Simulation summary

Lanthanum on the boron site (La_B) in zinc-blende boron phosphide (F-43m) was studied in r²SCAN, where its unpaired electrons (charge +1) equals 1, its unpaired electrons (charge 0) equals 0.0 and its local moment on the La atom (charge +1, in its PAW sphere) equals 0.04 μB.

Lithium on the silicon site (Li_Si) in 4H-silicon carbide (substitutional site 2a, coordination number 4 with C ligands, mean bond length at the site 1.88 Å) was studied in r²SCAN (remark: the spin is unsure), where its unpaired electrons (charge 0) equals 3, its unpaired electrons (charge -1) equals 2, its unpaired electrons (charge -2) equals 1, its unpaired electrons (charge -3) equals 0.0, its local moment on the Li atom (charge 0, in its PAW sphere) equals 0.11 μB and its local moment on the Li atom (charge -1, in its PAW sphere) equals 0.06 μB.